Calculated properties

Compound	System	Functional	Remark	Result
defect complex of C_O and H near the interface of amorphous HfO₂ on amorphous In₃GaZn₂O₈	d_int = 6.4 Å (in a-In₃GaZn₂O₈, from interface #2)	hybrid DFT (HSE06)	one site in one model; a metastable level; the passivant doesn't stay bonded at the defect; includes a wider rearrangement of the stack; this method missed its lab check	(+6/+5) charge transition level above the VBM of amorphous In₃GaZn₂O₈ 1.06 eV
O interstitial near the amorphous Al₂O₃/amorphous In₃GaZn₂O₈ interface	2.4 Å deep in amorphous In₃GaZn₂O₈ measured from interface 1, +2 state with 2 Ga and 1 O neighbours, -2 state with 2 Ga and 1 Zn neighbours	TASK	one site in one model; the glass itself may hold the carrier; the defect moves or rebonds away from this site; not converged with the cell's size; its depth differs with its charge; the same calculation in HSE06 missed its lab check	(0/-2) charge transition level above the VBM of amorphous In₃GaZn₂O₈ 0.32 eV